First-principles data

the gas-phase dissociative ionization e⁻ + OsH → Os⁺ + H + 2 e⁻ | B2GP-PLYP-D3(BJ)//ωB97X-D3(BJ) (remark: not checked against measurements) | thermochemical threshold energy at 0 K 10.91 eV
gas-phase dissociative electron attachment e⁻ + PH(iPr) → P(iPr) + H⁻ | ωB97M-V//ωB97X-D3(BJ) (remark: not checked against measurements) | thermochemical threshold energy at 0 K 2.51 eV
dissociative ionization of gas-phase CHI<sub>3</sub> by electron impact to give CHI<sub>2</sub>⁺ + I + 2e⁻ | B2GP-PLYP-D3(BJ)//ωB97X-D3(BJ) (remark: this method's mean absolute error is over its lab check's limit) | thermochemical threshold energy at 0 K 9.61 eV
gas-phase dissociative ionization e⁻ + Htfac → CF3C(OH)CHCO + CH3⁺ + 2 e⁻, parent molecule: trifluoroacetylacetone (enol) | B2GP-PLYP-D3(BJ)//ωB97X-D3(BJ) (remark: this method's mean absolute error is over its lab check's limit) | thermochemical threshold energy at 0 K 13.54 eV
reaction C<sub>3</sub>F<sub>8</sub>(g) + e⁻ → C<sub>2</sub>F<sub>5</sub>⁻(g) + CF<sub>3</sub>(g), parent molecule: octafluoropropane | ωB97M-V//ωB97X-D3(BJ) (remark: not checked against measurements) | thermochemical threshold energy at 0 K 2.07 eV
the gas-phase dissociative electron attachment e⁻ + SiOClBr → SiOCl + Br⁻ | CCSD(T)//ωB97X-D3(BJ) (remark: not checked against measurements) | thermochemical threshold energy at 0 K 0.32 eV
gas-phase ion-pair formation e⁻ + AsCl2(NHtBu) → AsCl(NHtBu)⁺ + Cl⁻ + e⁻ | B2GP-PLYP-D3(BJ)//ωB97X-D3(BJ) (remark: not checked against measurements) | thermochemical threshold energy at 0 K 6.45 eV
gas-phase dissociative ionization e⁻ + SnMe2Cl2 → SnMe2Cl + Cl⁺ + 2 e⁻ | PBE0-D3(BJ)//ωB97X-D3(BJ) (remark: not checked against measurements) | thermochemical threshold energy at 0 K 16.98 eV
gas-phase CO⁺ formation via e⁻ + FeF<sub>2</sub>(CO) → FeF<sub>2</sub> + CO⁺ + 2e⁻ | CCSD(T)//ωB97X-D3(BJ) (remark: not checked against measurements) | thermochemical threshold energy at 0 K 14.43 eV
gas-phase ion-pair formation e⁻ + Ir(Me-amd)(CO)2 → Ir(CO)2⁻ + Me-amd⁺ (rearranged) + e⁻, Me-amd: N,N'-dimethylacetamidinato | B2GP-PLYP-D3(BJ)//ωB97X-D3(BJ) (remark: not checked against measurements) | thermochemical threshold energy at 0 K 10.39 eV
gas-phase OH⁺ formation via e⁻ + MgCl(OH) → MgCl + OH⁺ + 2e⁻ | CCSD(T)//ωB97X-D3(BJ) (remark: not checked against measurements) | thermochemical threshold energy at 0 K 17.64 eV
OH⁻ + AlCl2 fragmentation channel in DEA to gaseous AlCl2(OH) | B2GP-PLYP-D3(BJ)//ωB97X-D3(BJ) (remark: not checked against measurements) | thermochemical threshold energy at 0 K 3.65 eV
gas-phase dissociative electron attachment e⁻ + ZnEt2(NMe3) → ZnEt(NMe3) + C2H5⁻ | B2GP-PLYP-D3(BJ)//ωB97X-D3(BJ) (remark: not checked against measurements) | thermochemical threshold energy at 0 K 3.17 eV
the gas-phase ion-pair formation e⁻ + Mo(NtBu)2H2 → Mo(NtBu)H2⁻ + NtBu⁺ (rearranged) + e⁻ | B2GP-PLYP-D3(BJ)//ωB97X-D3(BJ) (remark: not checked against measurements; the double hybrid and the other functionals disagree) | thermochemical threshold energy at 0 K 10.78 eV
dissociative ionization of gas-phase WHCl<sub>3</sub> by electron impact to give WHCl<sub>2</sub>⁺ + Cl + 2e⁻ | r2SCAN-D4//ωB97X-D3(BJ) (remark: not checked against measurements) | thermochemical threshold energy at 0 K 12.44 eV
e + BH(AsH<sub>3</sub>) → AsH<sub>3</sub> + BH+ + 2e (dissociative ionization, gas phase) | B2GP-PLYP-D3(BJ)//ωB97X-D3(BJ) (remark: not checked against measurements; a ground state's spin is unsure; a species has a lower, rearranged form; the neutral has a lower form) | thermochemical threshold energy at 0 K 9.91 eV
F⁻ + SiBr<sub>2</sub>I⁺ ion-pair channel of gas-phase SiFBr<sub>2</sub>I under electron impact | CCSD(T)//ωB97X-D3(BJ) (remark: not checked against measurements) | thermochemical threshold energy at 0 K 10.45 eV
gas-phase dissociative electron attachment e⁻ + SiMe2(NMe2)2 → SiMe2(NMe2)⁻ + NMe2 | PBE0-D3(BJ)//ωB97X-D3(BJ) (remark: not checked against measurements) | thermochemical threshold energy at 0 K 3.18 eV
the gas-phase dissociative ionization e⁻ + SiCpH3 → SiCpH2⁺ + H + 2 e⁻ | ωB97M-V//ωB97X-D3(BJ) (remark: not checked against measurements) | thermochemical threshold energy at 0 K 9.92 eV
gas-phase ion-pair formation e⁻ + Se(iPr)Cl → Se(iPr)⁺ + Cl⁻ + e⁻ | B2GP-PLYP-D3(BJ)//ωB97X-D3(BJ) (remark: not checked against measurements) | thermochemical threshold energy at 0 K 7.62 eV
the gas-phase dissociative ionization e⁻ + CHFClI → CFClI⁺ + H + 2 e⁻ | ωB97M-V//ωB97X-D3(BJ) | thermochemical threshold energy at 0 K 11.90 eV
electron-attachment-induced fragmentation of vapor-phase SnBr<sub>3</sub>I into SnBr<sub>2</sub>I⁻ and neutral Br | B2GP-PLYP-D3(BJ)//ωB97X-D3(BJ) (remark: not checked against measurements) | thermochemical threshold energy at 0 K -1.08 eV
gas-phase dissociative ionization e⁻ + AlCl2(OMe) → AlCl2⁺ + OCH3 + 2 e⁻ | r2SCAN-D4//ωB97X-D3(BJ) (remark: not checked against measurements) | thermochemical threshold energy at 0 K 12.49 eV
O⁻ + WOBr<sub>2</sub>⁺ ion-pair channel of gas-phase WO<sub>2</sub>Br<sub>2</sub> under electron impact | r2SCAN-D4//ωB97X-D3(BJ) (remark: not checked against measurements) | thermochemical threshold energy at 0 K 14.13 eV
dissociative attachment process e + SeOF<sub>3</sub> → O⁻ + SeF<sub>3</sub> in the gas phase | PBE0-D3(BJ)//ωB97X-D3(BJ) (remark: not checked against measurements) | thermochemical threshold energy at 0 K 1.29 eV
gas-phase NH<sub>2</sub>⁺ formation via e⁻ + WCl(NH<sub>2</sub>) → WCl + NH<sub>2</sub>⁺ + 2e⁻ | CCSD(T)//ωB97X-D3(BJ) (remark: not checked against measurements; a ground state's spin is unsure) | thermochemical threshold energy at 0 K 15.31 eV
dissociative attachment process e + ZnH(CF<sub>3</sub>) → H⁻ + Zn(CF<sub>3</sub>) in the gas phase | PBE0-D3(BJ)//ωB97X-D3(BJ) (remark: not checked against measurements) | thermochemical threshold energy at 0 K 2.60 eV
gas-phase ion-pair formation e⁻ + GaMe2(OPh) → GaMe2⁺ + OPh⁻ + e⁻ | B2GP-PLYP-D3(BJ)//ωB97X-D3(BJ) (remark: not checked against measurements) | thermochemical threshold energy at 0 K 7.20 eV
gas-phase dissociative electron attachment e⁻ + C2F5CH=CH2 → C2F5 + C2H3⁻, parent molecule: 3,3,4,4,4-pentafluoro-1-butene | ωB97M-V//ωB97X-D3(BJ) (remark: not checked against measurements) | thermochemical threshold energy at 0 K 3.87 eV
gas-phase ion-pair formation e⁻ + RuCpEt → RuEt⁺ (rearranged) + Cp⁻ + e⁻ | ωB97M-V//ωB97X-D3(BJ) (remark: not checked against measurements) | thermochemical threshold energy at 0 K 8.97 eV
the gas-phase dissociative electron attachment e⁻ + MoMeCl4 → MoCl4 + CH3⁻ | CCSD(T)//ωB97X-D3(BJ) (remark: not checked against measurements; some of this molecule's thresholds have a large triples correction) | thermochemical threshold energy at 0 K 1.00 eV
gas-phase dissociative ionization e⁻ + Si(OH)(OMe)2 → Si(OH)(OMe) + OCH3⁺ (rearranged) + 2 e⁻ | PBE0-D3(BJ)//ωB97X-D3(BJ) (remark: not checked against measurements) | thermochemical threshold energy at 0 K 10.15 eV